First-principles data

With r2SCAN meta-GGA, we obtain for HfTa3Si4 in Pmm2 a near-Fermi-level density of states (DOS, window half-width ≈ 0.2 eV) of 0.404 states/eV per atom.
With DFT-LDA, we obtain for HfCu2Al in P4mm a near-Fermi-level density of states (DOS, window half-width ≈ 0.2 eV) of 0.522 states/eV per atom and a ⟨vF⟩ of 4.567 10⁵ m/s.
With PBE+D3(BJ), we obtain for S (sulfur) in R-3m a near-Fermi-level density of states (DOS, window half-width ≈ 0.2 eV) of 0.441 states/eV per atom, a ⟨vF⟩ of 14.96 10⁵ m/s and a structural energy difference relative to the P3221 form of 389.8 meV atom⁻¹.
With vdW-DF-cx, we obtain for AlB2-type VB2 in P6/mmm a near-Fermi-level density of states (DOS, window half-width ≈ 0.2 eV) of 0.399 states/eV per atom and a ⟨vF⟩ of 4.950 10⁵ m/s.
Calculations on an atomically thin sheet of TiVO4 (under an in-plane biaxial strain of +1.6%) with DFT (PBE) yield a near-Fermi-level density of states (DOS, window half-width ≈ 0.2 eV) of 0.590 states/eV per atom, a spin polarization around the Fermi energy of 99.95 % and a largest local spin magnetic moment μ_spin of 0.947 Bohr magnetons.
With DFT (PBEsol), we obtain for TaWCN in Pmm2 (biaxial ε∥ = +1%, (001) plane) a near-Fermi-level density of states (DOS, window half-width ≈ 0.2 eV) of 0.077 states/eV per atom, a ΔE vs. the undeformed cell of 5.440 meV atom⁻¹ and a mean biaxial stress (tension positive) of 8.371 GPa.
Calculations on cubic SrRuO3 in Pm-3m with DFT-LDA yield a near-Fermi-level density of states (DOS, window half-width ≈ 0.2 eV) of 0.820 states/eV per atom, a spin polarization around the Fermi energy of 10.35 % and a largest local spin magnetic moment μ_spin of 0.577 Bohr magnetons. As measured, SrRuO3 (perovskite, Pnma) has an ordered moment of 1.4 μB (for Ru, neutron diffraction).
With optB86b-vdW, we obtain for Li2IrCd in F-43m a near-Fermi-level density of states (DOS, window half-width ≈ 0.2 eV) of 0.352 states/eV per atom and a ⟨vF⟩ of 5.269 10⁵ m/s.
With DFT (PBEsol), we obtain for Al4PNS3 in P-6m2 (remark: doubtful) a near-Fermi-level density of states (DOS, window half-width ≈ 0.2 eV) of 0.161 states/eV per atom.
Calculations on Zr2CN in P4/mmm with WC yield a near-Fermi-level density of states (DOS, window half-width ≈ 0.2 eV) of 0.257 states/eV per atom and a ⟨vF⟩ of 7.912 10⁵ m/s.
With DFT (PBE), we obtain for NbMoCN in P3m1 a near-Fermi-level density of states (DOS, window half-width ≈ 0.2 eV) of 0.384 states/eV per atom and a ⟨vF⟩ of 3.282 10⁵ m/s.
With DFT (PBEsol), we obtain for ScBi2RuO6 in R3 a near-Fermi-level density of states (DOS, window half-width ≈ 0.2 eV) of 0.480 states/eV per atom, a spin polarization around the Fermi energy of -95.71 % and a largest local spin magnetic moment μ_spin of 0.747 Bohr magnetons.